Simulation summary

RuMn<sub>3</sub>Sc<sub>2</sub> (space group #194), double counting: fixed, bands: r2scan, kelvin: 600 | r2SCAN+DMFT at 600 K with a fixed double counting | magnetic-ion character at the poorer band edge in DMFT, set to 0 if gapless or if a wide band determines the gap 0.00 %
ZrSc<sub>2</sub>Y<sub>2</sub>P<sub>3</sub> (space group #62) | r2SCAN+rVV10 | site magnetic moment (max.) 0.30 μ_B | μ_0M_s 0.00 T | abs(P(E<sub>F</sub>)) 0.00 % | lowest energy among non-FM spin configurations, referenced to FM -9 meV per magnetic atom